At the r2SCAN level, HfIr (P4/mmm, #123) shows a volume of 17 Å³/atom.
According to MACE-MPA-0 (machine-learned potential), Ca₂RhCuGa (Imm2, #44) has a formation energy of -0.5 eV/atom.
According to BEEF-vdW, Ca2Pd2CoNiP4 (C222) has a formation energy of -0.7 eV/atom.
According to HSE06, WCrSi2C4 (P3m1) (on the lattice of WMoSi2C4) has a density of states within about 0.2 eV of the Fermi level of 0.162 states/eV per atom, a spin polarisation near the Fermi level of 63.64 % and a largest spin moment on one atom of 2.360 μB.
According to PET-OMat-S (machine-learned potential), HgMnSeTe (P3m1, #156) (remark: not the ground state; without LO-TO splitting) has a highest zone-center phonon of 219 cm-1.
According to r2SCAN, K₂SrI₄ (C2/m, #12) has a lowest optical phonon at the zone centre (negative if imaginary) of 29.20 cm⁻¹, a mean electronic relative permittivity of 2.877 and a long-wavelength refractive index (mean over directions) of 1.696.
At the PET-OMat-S (machine-learned potential) level, CaSnSSe (Pmm2, #25) shows a formation energy of -1.2 eV/atom.
At the PET-OMat-S (machine-learned potential) level, Mg₃Zn₃S₄Te₂ (P3m1, #156) shows a volume of 25 Å³/atom.
According to SevenNet-l3i5+D3(BJ) (machine-learned potential), Zr3S2Se4 (R3) has a lowest optical phonon at the zone centre (negative if imaginary) of 66.13 cm⁻¹.
According to r2SCAN, FePt₅ (Cmmm, #65) (remark: without LO-TO splitting) has a highest zone-center phonon of 200 cm-1.
At the optB88-vdW level, Hg₂SSe (I4₁/amd, #141) (external pressure of 2 GPa) shows a density of states within about 0.2 eV of the Fermi level of 0.468 states/eV per atom.
According to HSE06, LuC₃O₆H₃ (R3m, #160) (remark: doubtful: it includes the strain energy of another functional's geometry) has a formation energy of -1.5 eV/atom.
At the PBEsol level, Cu₃TaS₂Te₂ (Cmm2, #35) (under uniaxial strain of +3% in the [010] direction, other dimensions fixed) (remark: without LO-TO splitting) shows a highest zone-center phonon of 404 cm-1.
According to AM05, In₆BiSbTe₄ (C2/m, #12) has a density of states within about 0.4 eV of the Fermi level of 0.360 states/eV per atom.
At the optB88-vdW level, delafossite PdCoO2 (R-3m) (-1.6% biaxial strain in the (10-10) plane) shows a volume of 10 Å³/atom.
At the QSGW level, GaAlS₂Se (Cm, #8) shows a calculated smallest direct gap of 4.041 eV.